Computed values

We ran PBEsol on HSE06 geometries on the model's 2 Al atoms bonded to three N and one O in the amorphous Al2O3 in a stack of amorphous Al2O3 film on amorphous Si3N4 (remark: atoms' shifts narrowly missed their lab check; one small model of the interface; the frozen core made Al's shifts 12% off in test molecules) and found that its mean initial-state Al 2p binding-energy shift (relative to the mean line inside the amorphous Al2O3) is -0.75 eV, its lowest initial-state Al 2p binding-energy shift (relative to the mean line inside the amorphous Al2O3) is -1.19 eV and its highest initial-state Al 2p binding-energy shift (relative to the mean line inside the amorphous Al2O3) is -0.31 eV.